Simulation summary

ScPd14Cu in P4/mmm by r²SCAN -> imaginary part of the interband dielectric function at 0.5 eV 110, imaginary part of the interband dielectric function at 0.75 eV 69, imaginary part of the interband dielectric function at 1 eV 49, imaginary part of the interband dielectric function at 1.25 eV 39, imaginary part of the interband dielectric function at 1.5 eV 29, imaginary part of the interband dielectric function at 2 eV 18
HfNb3 in Cmcm by r²SCAN -> imaginary part of the interband dielectric function at 3 eV 17, imaginary part of the interband dielectric function at 5 eV 15
NiPdCuAl in F-43m by r²SCAN -> imaginary part of the interband dielectric function at 0.5 eV 39, imaginary part of the interband dielectric function at 0.75 eV 19, imaginary part of the interband dielectric function at 1 eV 13, imaginary part of the interband dielectric function at 1.25 eV 16, imaginary part of the interband dielectric function at 1.5 eV 16, imaginary part of the interband dielectric function at 2 eV 14
Nb4Rh5In in P4/mmm by r²SCAN -> imaginary part of the interband dielectric function at 0.5 eV 67, imaginary part of the interband dielectric function at 0.75 eV 33, imaginary part of the interband dielectric function at 1 eV 29, imaginary part of the interband dielectric function at 1.25 eV 25, imaginary part of the interband dielectric function at 1.5 eV 24, imaginary part of the interband dielectric function at 2 eV 33
TiZnSn in Cmmm by r²SCAN -> imaginary part of the interband dielectric function at 0.5 eV 46, imaginary part of the interband dielectric function at 0.75 eV 33, imaginary part of the interband dielectric function at 1 eV 30, imaginary part of the interband dielectric function at 1.25 eV 23, imaginary part of the interband dielectric function at 1.5 eV 22, imaginary part of the interband dielectric function at 2 eV 22
CoZn in P4/mmm by r²SCAN -> imaginary part of the interband dielectric function at 3 eV 14, imaginary part of the interband dielectric function at 5 eV 10
Ca3Mg7Zn4 in C2/m by r²SCAN -> imaginary part of the interband dielectric function at 0.5 eV 122, imaginary part of the interband dielectric function at 0.75 eV 63, imaginary part of the interband dielectric function at 1 eV 39, imaginary part of the interband dielectric function at 1.25 eV 27, imaginary part of the interband dielectric function at 1.5 eV 17, imaginary part of the interband dielectric function at 2 eV 9.1
V6CrNi in Cmmm by r²SCAN -> imaginary part of the interband dielectric function at 0.5 eV 144, imaginary part of the interband dielectric function at 0.75 eV 103, imaginary part of the interband dielectric function at 1 eV 62, imaginary part of the interband dielectric function at 1.25 eV 44, imaginary part of the interband dielectric function at 1.5 eV 35, imaginary part of the interband dielectric function at 2 eV 28
Hf5Ga3S in P6_3/mcm by r²SCAN -> imaginary part of the interband dielectric function at 0.5 eV 52, imaginary part of the interband dielectric function at 0.75 eV 38, imaginary part of the interband dielectric function at 1 eV 22, imaginary part of the interband dielectric function at 1.25 eV 20, imaginary part of the interband dielectric function at 1.5 eV 21, imaginary part of the interband dielectric function at 2 eV 20
Ca2Ni4SnSb3 in P-4m2 by r²SCAN -> imaginary part of the interband dielectric function at 0.5 eV 53, imaginary part of the interband dielectric function at 0.75 eV 28, imaginary part of the interband dielectric function at 1 eV 22, imaginary part of the interband dielectric function at 1.25 eV 19, imaginary part of the interband dielectric function at 1.5 eV 12, imaginary part of the interband dielectric function at 2 eV 9.1
NdAuSb2 in P4/nmm by r2SCAN+rVV10 -> imaginary part of the interband dielectric function at 3 eV 17, imaginary part of the interband dielectric function at 5 eV 6.9
Ba2Au2Al6Ge3 in I4mm by r²SCAN -> imaginary part of the interband dielectric function at 0.5 eV 32, imaginary part of the interband dielectric function at 0.75 eV 27, imaginary part of the interband dielectric function at 1 eV 25, imaginary part of the interband dielectric function at 1.25 eV 19, imaginary part of the interband dielectric function at 1.5 eV 17, imaginary part of the interband dielectric function at 2 eV 17
Zr4Ru7Si6 in Im-3m by r²SCAN -> imaginary part of the interband dielectric function at 0.5 eV 44, imaginary part of the interband dielectric function at 0.75 eV 44, imaginary part of the interband dielectric function at 1 eV 21, imaginary part of the interband dielectric function at 1.25 eV 19, imaginary part of the interband dielectric function at 1.5 eV 17, imaginary part of the interband dielectric function at 2 eV 33
Hf3Ni2CuZn3 in P-62m by r²SCAN -> imaginary part of the interband dielectric function at 3 eV 15, imaginary part of the interband dielectric function at 5 eV 8.0
NbPt5 in Cmmm by r²SCAN -> imaginary part of the interband dielectric function at 0.5 eV 84, imaginary part of the interband dielectric function at 0.75 eV 41, imaginary part of the interband dielectric function at 1 eV 36, imaginary part of the interband dielectric function at 1.25 eV 36, imaginary part of the interband dielectric function at 1.5 eV 37, imaginary part of the interband dielectric function at 2 eV 37
Zr5Co2 in C2/c by r²SCAN -> imaginary part of the interband dielectric function at 3 eV 17, imaginary part of the interband dielectric function at 5 eV 9.5